First-principles data

At the DD-r²SCAN + one-dimensional multiphonon theory with HSE06 coupling level, Y on Zr's site next to interstitial H in HfZrO4 (Pc) (net spin 0 μB at charge 0 and 1 μB at charge -1) (remark: one charge is never the lowest (negative U); from an extrapolated curve; such values missed their lab check badly, and real capture can be far faster) shows an electron trapping cross-section at 300 K, direct multiphonon mechanism, trap charge 0 before capture of 4e-15 cm². At the r²SCAN-D4//ωB97X-D3(BJ) level, the metathesis reaction Sn(CH3)4 + AlCl3 → Sn(CH3)3Cl + Al(CH3)Cl2 in the gas phase (remark: not checked against measurements; the saddle lies below the separated products) shows an enthalpy of activation at 298 K (singlet pathway, from separated reactants) of -2.9 kJ mol⁻¹. At the HSE06-D3(BJ)//r²SCAN+rVV10 level, a neutral N atom on Si's site in hydrogen-terminated Si(001)-2×1 surface, in-plane strain −1.5% (positive = tensile) (A = 2.29 nm² per surface cell) (remark: r2SCAN+rVV10 missed its lab check; includes a rearrangement of the surface) shows a segregation energy to the 3rd atomic layer from the 9th, between the dimer rows (negative = energetically favored) of 0.29 eV, a third-layer segregation energy under a dimer row, referenced to the ninth layer, negative if favourable of -0.55 eV, a segregation energy from the ninth to the fourth atomic layer (between the dimer rows), negative if favourable of 0.19 eV, a layer-9-to-layer-4 segregation energy, beneath-dimer-row position, negative values favour segregation of -0.22 eV and a segregation energy from the ninth to the sixth atomic layer, negative if favourable of 0.01 eV. At the hybrid DFT (HSE06) level, a Ga vacancy in the interface region of an Al2O3 overlayer on Ga-terminated GaAs(001) (0.1 Å into the GaAs from interface 1, the upper cation-terminated (001) face of GaAs against Al2O3, site bonded to 2 As + 3 O) (remark: one site in one model) shows a total spin magnetic moment (q = -3) of 0.00 Bohr magnetons and a shortest O···O separation across the vacancy, charge state -3 of 2.97 angstrom. According to transition-state theory on r²SCAN+rVV10, a single B adatom on bare CoSi2(111), ending in a Si-Co-Si trilayer (remark: this method missed its lab check on barriers; it lies within the top layers, so is no ordinary adatom) has a site-to-site jump frequency per path along the easiest direction at 25 °C of 3.4e-08 s⁻¹, a site-to-site jump frequency per path along the easiest direction at 100 °C of 0.00040 s⁻¹, a site-to-site jump frequency per path along the easiest direction at 250 °C of 18 s⁻¹ and a site-to-site jump frequency per path along the easiest direction at 400 °C of 6700 s⁻¹. According to HSE06 ΔSCF on r²SCAN geometries, the point defect Ti_i in 4H-SiC (P63mc, no. 186) (4H polytype, charge +4, atom: Si with 4 C at 1.77 to 2.10 Å and 1 Ti at 2.34 Å, 2.3 Å from the defect) (remark: such values missed their lab check; the frozen core may make Si's shifts 10 to 20% too large) has a Si 2p XPS chemical shift vs. the equivalent site in the defect-free crystal of 2.38 eV and a Si 2p XPS chemical shift vs. the mean of all silicon sites in the defect-free crystal of 2.40 eV. According to DFT (PBEsol), Y,Ta co-doped antipolar orthorhombic Pbca Hf0.5Zr0.5O2 with 6.25% Y and 6.25% Ta on the cation sites (on a (001) polar-phase template at 0% epitaxial strain, in its own energetically favored orientation, one Hf14Zr14Y2Ta2O64 quasirandom configuration) (remark: not checked against measurements) has an energy relative to the polar o-phase (Pca2_1) film of -12.8 meV per formula unit. At the hybrid DFT (HSE06) level, the point defect Ir_Ga in monoclinic Ga2O3 (charge +1, spin 1/2, on the Ga site with 6 O at a mean 2.00 Å, about Cs symmetry, nucleus: Ga with 4 O at 1.82 to 1.88 Å, 3.37 Å from the atom with the most spin, mean of 2 alike) (remark: the isotropic part lacks core polarization) shows a ⁶⁹Ga isotropic hyperfine coupling of -15.5 MHz and a b(⁶⁹Ga) (axial hf term, A∥ = a + 2b) of -0.47 MHz.